Calculated properties

bare TiN(100), reaction LaCp3 → C15H14La* + H* (by C-H scission, on the surface's metal atoms; LaCp3 = tris(cyclopentadienyl)lanthanum), 1.16 nm² cell by optB88-vdW//r²SCAN+rVV10 (remark: not checked against measurements) => energy of the adsorbed products relative to the separated reactants -1.23 eV
a-SiO2 with an OH site density of 4.1 sites/nm², reaction O-H* + RuO4 → O-RuO3(OH)* at a full inhibitor layer of (dimethylamino)dimethyl(octyl)silane (bound by SiMe2(nOct)(NMe2) + H* → SiC10H23* + C2H7N; 2.8 per nm²), less one molecule per cell,, A = 1.45 nm² per cell by HSE06-D3(BJ)//r²SCAN+rVV10 (remark: not checked against measurements; its electronic state is in doubt; one patch of a glass that a learned potential made; the reference layer relaxed to a lower form; the slab has a lower form) => energy of the adsorbed products relative to the separated reactants 0.89 eV